DFT results

amorphous oxide with a metal composition of In:Ga:Zn = 2:1:2, In atom (bonded to 5 O; 3.30 Å from the defect) at an O vacancy (charge +2; the missing O was bonded to 2 In, 1 Ga and 1 Zn; nearest metals Ga at 2.1 Å, Zn at 2.4 Å, In at 2.4 Å, In at 2.7 Å and Ga at 3.0 Å)
functional: HSE06 on r²SCAN geometries
remark: such values missed their lab check, which had only other elements; a learned potential made the glass; includes a lasting rearrangement of the glass
quadrupole coupling C_Q of ¹¹⁵In: 170 MHz